According to ωB97X-D3(BJ), the gas-phase protolysis Cu(hfac)(cod) + HI → Cu(cod)I + Hhfac (Hhfac: hexafluoroacetylacetone (enol), cod: 1,5-cyclooctadiene, hfac: hexafluoroacetylacetonate) has a Cu-I distance (new bond in the first product) of 2.41 Å, a Cu-I Mayer bond order (new bond in the first product) of 1.00, a Hirshfeld charge on the Cu in the first product of 0.28 e, a H-O distance (new bond in the second product) of 0.99 Å and a H-O Mayer bond order (new bond in the second product) of 0.88.